Calculated properties

compound & symmetry & case & functional & remark & result & lab value \\
\hline
CuSe2Y & P3m1, trigonal & - & r2SCAN & - & isochoric specific heat at 298 K 0.309 J/(g K) & - \\
PSSm & Pnma, orthorhombic & at 300 K & r2SCAN & - & median speed (heat carriers along the worst direction) 2.0 km/s; median lifetime (heat carriers along the worst direction) 21 ps & - \\
monoclinic silver monoxide & - & - & r²SCAN with spin–orbit coupling & The undoped crystal's own electrons and holes change the coefficient by 10 μV/K or more up to 10¹⁹ per cm³ at 300 K, up to 10²⁰ at 600 K and up to 10²¹ at 900 K, and the second set's often at heavier doping and lower temperature too. Those values, of which some even have their sign reversed, hang on the gap, and on giving electrons and holes the same relaxation time. r2SCAN usually makes a gap too narrow. HSE06 gives these bands a gap of 0.84 eV & undoped conductivity over relaxation time (best conducting, 300 K) 0.46 ×10¹⁸ per Ω m s; undoped conductivity over relaxation time (best conducting, 600 K) 6.5 ×10¹⁸ per Ω m s; undoped conductivity over relaxation time (best conducting, 900 K) 19 ×10¹⁸ per Ω m s; undoped conductivity over relaxation time (second, 300 K) 0.19 ×10¹⁸ per Ω m s; undoped conductivity over relaxation time (second, 600 K) 2.6 ×10¹⁸ per Ω m s; undoped conductivity over relaxation time (second, 900 K) 7.9 ×10¹⁸ per Ω m s & - \\
α-silver antimony disulfide & C2/c, monoclinic & S 2p3/2 XPS peak & HSE06 & - & binding energy from the valence band top 160.51 eV & - \\
S4Se2W3 & P-6m2, hexagonal & - & r2SCAN & - & refractive indices for light polarised (across c) 3.653; refractive indices for light polarised (along c) 2.249 & - \\
O6Sr2TaTm & P21/c, monoclinic & at 600 K & r2SCAN & - & lattice thermal conductivity (a) 2.0 W/(m K); lattice thermal conductivity (b) 1.9 W/(m K); lattice thermal conductivity (c) 2.0 W/(m K) & - \\
RhAsS & P213 & - & r2SCAN & signs depend on the cell's orientation & piezoelectric stress coefficient (e14) -0.13 C/m² & - \\
Bi2WO6 & P42/mnm & electrons & r²SCAN with spin–orbit coupling & - & Seebeck coefficient at 600 K (doping 1e+18 per cm³) -580 μV/K; Seebeck coefficient at 600 K (doping 1e+19 per cm³) -383 μV/K; Seebeck coefficient at 600 K (doping 1e+20 per cm³) -196 μV/K; Seebeck coefficient at 600 K (doping 1e+21 per cm³) -73 μV/K & - \\
Ca2YBiO6 & R3 & - & r2SCAN & - & rms displacement along one axis at 0 K (Ca) 0.047 Å; rms displacement along one axis at 0 K (Y) 0.035 Å; rms displacement along one axis at 0 K (Bi) 0.026 Å; rms displacement along one axis at 0 K (O) 0.058 Å & - \\
B2GaO6Sc & R-3, rhombohedral & at 300 K & r2SCAN & - & lattice thermal conductivity 14 W/(m K); isotopically pure lattice thermal conductivity 15 W/(m K); lattice thermal conductivity in 100 nm grains 9.3 W/(m K); lattice thermal diffusivity 5.2 mm²/s; isochoric heat capacity 2.75 MJ/(m³ K); heat capacity weighted anharmonic linewidth percent of frequency 1.1 & - \\
Cs2Te3 & Cmc21 & holes & HSE06 with spin–orbit coupling & - & Seebeck coefficient at 300 K (doping 1e+18 per cm³) 670 μV/K; Seebeck coefficient at 300 K (doping 1e+19 per cm³) 471 μV/K; Seebeck coefficient at 300 K (doping 1e+20 per cm³) 274 μV/K; Seebeck coefficient at 300 K (doping 1e+21 per cm³) 83 μV/K & - \\
niobium triselenide (NbSe3) & P21/m, monoclinic & at 300 K & r²SCAN+rVV10 & metallic, and in good metals electrons carry most of the heat; the lattice part leaves out scattering by electrons, so may be too high & electronic thermal conductivity by Wiedemann Franz at 300 K (PBEsol) 2.9 W/(m K); lattice thermal conductivity within one 100 nm grain (a) 0.53 W/(m K); lattice thermal conductivity within one 100 nm grain (b) 5.8 W/(m K); lattice thermal conductivity within one 100 nm grain (c) 0.98 W/(m K) & - \\
CrN4Zn3 & Pmn21, orthorhombic & - & r2SCAN & - & isochoric specific heat at 298 K 0.482 J/(g K) & - \\
cubic perovskite rubidium trichloromanganate & - & - & HSE06 & - & electronic permittivity 2.98; refractive index 1.73; birefringence 0.000; reflectance below the gap 0.071; electronic polarisability 12.4 Å³ per formula unit & RbMnCl3 (hexagonal, P63/mmc): refractive index = 1.7062 (at 579.1 nm, along c) \\
beta-sodium azide & - & - & r2SCAN & - & static permittivity 4.6 & static permittivity = 6.4 \\
ordered Mg0.25Zn0.75Se & I-42m, tetragonal & - & r2SCAN & signs depend on the cell's orientation & electrons' part of the Pockels coefficient (r63) 1.90 pm/V; electrons' part of the Pockels coefficient (r41) 1.90 pm/V & - \\